First-principles data

Crystal; Symmetry; Case; Method; Result
Zn2TeS; Pna21; -; r2SCANh; volume 23.7 Å³/atom
Co2Ni5Pd; P4/mmm; -; r2SCAN meta-GGA; formation energy 0.04 eV/atom
Y6Ca2SbSe7; Fm-3m; wavelength: 555, thickness: 200; PBEsol, from the optical spectrum; plasma energy of the free electrons 3.39 eV
CdTe4; P3121; -; r2SCAN+rVV10; net magnetic moment 0.00 μB/atom
Pd3MgO6; Cmmm; -; HSE06 hybrid DFT; calculated least direct gap 1.34 eV
CrLi2O3; Fddd; -; derived from harmonic phonons (r2SCAN+U, with PBEsol+U's Born charges); harmonic heat capacity per volume at 298 K by r2SCAN+U 3.62 MJ/(m³·K)
Ga4Au3NaS8; Pbam; -; r2SCANh; calculated band gap 2.60 eV
SnLi2Cs2O4; P-1; temperature: 300; Boltzmann equation in PET-MAD, on a structure that the potential relaxed and DFT didn't; "mean lattice thermal conductivity at 300 K by the Boltzmann equation in a learned potential 0.78 W/(m K); lattice thermal conductivity in its best direction at 300 K by the Boltzmann equation in a learned potential 0.90 W/(m K); lattice thermal conductivity in its worst direction at 300 K by the Boltzmann equation in a learned potential 0.63 W/(m K); ratio of the best direction's lattice thermal conductivity to the worst's at 300 K by the Boltzmann equation in a learned potential 1.42; mean lattice thermal conductivity with one isotope of each element at 300 K by the Boltzmann equation in a learned potential 0.78 W/(m K); mean width of the phonons, as a share of their frequency, at 300 K by the Boltzmann equation in a learned potential 5.80 %"
Se8S; C2; -; r2SCAN+rVV10; Young's modulus 27 GPa
omeiite (OsAs2); Pnnm; temperature: 300, bands: hse06, carriers: electrons, doping: 19; phonons at Γ and the response to a field (r2SCAN); "static permittivity, as AMSET was given it 29.6; polar phonon's effective energy 32 meV"
CdZnTe2; I-42d; -; HSE06+D3; formation energy -0.50 eV/atom
Ga2CdSiP4; P-42m; -; DD-r2SCANH with spin-orbit coupling; excess of the least direct gap over the band gap by DD-r2SCANH 0.03 eV
Re3Mo4W5C12; P-6; -; r2SCAN meta-GGA; net magnetic moment 0.00 μB/atom
Al8Ag4CaSi; P4mm; -; r2SCAN meta-GGA; bulk modulus 87 GPa
SnZnAsP; I2_12_12_1; -; r2SCAN meta-GGA; net magnetic moment 0.00 μB/atom
NiHf4Si; P4/mcc; -; r2SCAN meta-GGA; "density 12.16 g/cm³; energy above competing phases 40 meV/atom; cohesive energy 6.32 eV/atom; states at Fermi level 0.73 per eV per atom"